1. OH-terminated α-cristobalite SiO2(101) bearing 4.9 single Si–OH groups per square nanometer, C atom (in C10H26HfN3; bonded to 3 H and C; one of 5 alike) of the adsorbed product of the step O-Hf(NEt2)3* → O-Hf(NHEt)(NEt2)2* + CH2=CH2 (earlier: Hf(NEt2)4 binds at O-H and loses NEt2 as HNEt2), coverage 0.61 × 10¹⁴ cm⁻²: PBEsol ΔSCF on r2SCAN+rVV10 geometries (remark: its lab check passed, but had no case like this; the product may have lower forms) EB(C 1s) (adsorbate-free surface E_vac = 0, calibrated to one experimental line) 289.88 eV